First-principles data

Crystal	Case	Functional	Remark	Result
HF<sub>2</sub>⁻-mediated Ta–O bond scission in the Ta<sub>2</sub>O<sub>5</sub> model cluster TaO(OH)<sub>2</sub>-OTaO(OH)<sub>2</sub> in water	6 extra explicit H2O, [etchant] = 1 M, incoming ligand coordinates to the metal first	ωB97M-V/C-PCM//B3LYP-D4	this method missed its lab check; includes the metal's uptake of water; the metal may hold too few waters; forms with a further bridge, which can be much lower, were left out	free-energy change from the separated reactants to the third intermediate at 25 °C (scissile bond intact, incoming non-water group coordinated to the metal) -186.3 kJ mol⁻¹; Gibbs free energy change from the separated reactants to the product complex at 25 °C -198.9 kJ mol⁻¹
aqueous Si-N bond scission in Si(OSiH<sub>3</sub>)<sub>2</sub>(NH<sub>2</sub>)-NHSiH<sub>3</sub>, a silicon oxynitride cluster, by HF in the presence of H<sub>3</sub>PO<sub>4</sub>	associative route in 1 M pre-associated etchant with 3 extra explicit solvent waters	r2SCAN-D4/SMD//B3LYP-D4	this method missed its lab check	Gibbs free energy of the third intermediate (adduct) relative to the separated reactants at 25 °C -76.3 kJ mol⁻¹; ΔG(isolated reactants → Si–O cleavage TS4) at 25 °C -20.9 kJ mol⁻¹; G(INT4, adduct) − G(separated reactants) at 25 °C -32.5 kJ mol⁻¹; Gibbs energy of the fifth transition state relative to the separated reactants (Si-O forms, 25 °C) -5.8 kJ/mol; relative free energy ΔG of the adduct IM5 at 25 °C (separated reactants taken as zero) -48.9 kJ mol⁻¹; INT6 adduct free energy at 25 °C referenced to infinitely separated reactants -59.3 kJ mol⁻¹
aqueous reaction of the HF<sub>2</sub>⁻ ion with SnF<sub>3</sub>–OSi(OH)<sub>3</sub> (a molecular model of tin silicate) to cleave the Sn–O linkage	3 extra explicit H2O, [etchant] = 1 M, incoming ligand coordinates to the metal first	ωB97M-V/C-PCM//B3LYP-D4	this method missed its lab check; includes the metal's uptake of water; the metal may hold too few waters; forms with a further bridge, which can be much lower, were left out	free-energy change from the separated reactants to the third intermediate at 25 °C (scissile bond intact, incoming non-water group coordinated to the metal) -176.7 kJ mol⁻¹; ΔG(isolated reactants → Sn–O cleavage TS4) at 25 °C -125.7 kJ mol⁻¹; Gibbs free energy change from the separated reactants to the product complex at 25 °C -177.2 kJ mol⁻¹
the aqueous cleavage of the Sn-O bond of Sn(CH3)(OH)2-OSn(OH)2CH3 (a cluster model of a tin-oxo resist) by HF2⁻ with NH4⁺	3 further explicit waters, etchant at 1 mol/L, its parts already together, a path on which the metal first binds the new group	r2SCAN-D4/SMD//B3LYP-D4	this method missed its lab check; includes the metal's uptake of water; the metal may hold too few waters; forms with a further bridge, which can be much lower, were left out	free-energy change from the separated reactants to the third intermediate at 25 °C (scissile bond intact, incoming non-water group coordinated to the metal) -85.0 kJ mol⁻¹; ΔG(isolated reactants → Sn–O cleavage TS4) at 25 °C -49.5 kJ mol⁻¹; Gibbs free energy change from the separated reactants to the product complex at 25 °C -64.4 kJ mol⁻¹